Compound & Space group & Case & Method & Remark & Result \\
\hline
Ga$_2$InBi$_3$ & P$\bar{3}$m1, #164 & - & PET-OMAD-S (machine-learned potential) & - & ΔE$_f$ 0.1 eV atom⁻¹ \\
CdPbSTe & P3m1, #156 & - & PET-MAD-S 1.6 (machine-learned potential) & - & lowest ω$_{opt}$(Γ) (< 0 if imaginary) 12.93 cm^-1 \\
WMoCo6 & P-6m2 & - & EAM (force field) & - & lowest ω$_{opt}$(Γ) (< 0 if imaginary) -90.03 cm^-1 \\
SrRu$_2$GeO$_6$ & P4/mmm, #123 & pressurized to 2 GPa & revPBE & doubtful & net magnetization 0.3 Bohr magnetons per atom \\